Simulation summary

Mn3CuZn4 (Im-3m) (under biaxial strain of -1% in the (111) plane) was studied in GGA-PBE (remark: doubtful), where its εzz (z normal to the (111) plane) equals 0.258 %.
CsCl-type CuZr (under biaxial strain of +1.5% in the (111) plane) was studied in LDA (remark: doubtful), where its εzz (z normal to the (111) plane) equals -1.483 %.
Within GGA-PBE, Sr2FeOsO6 (Fm-3m) (under biaxial strain of +3% in the (111) plane) (remark: doubtful) is found to have an εzz (z normal to the (111) plane) of -2.133 %.